Calculated properties

With r2SCAN+rVV10, we obtain for Nd in place of Li at the 180° domain wall on (11-20) in R3c LiNbO3 (the Y wall, charge +2, defect at (0.25, 0.25, 0.25) of the non-polar parent's rhombohedral cell, one defect per 82 Å² of wall) a minimum Nd bond length at the lowest-energy domain-wall site of 2.22 Å, a Bader charge of Nd at its most stable site at the domain wall of 2.17 e, a shortest neodymium bond in the energetically preferred domain of 2.22 Å and a Bader charge on Nd in the energetically favoured domain of 2.16 e.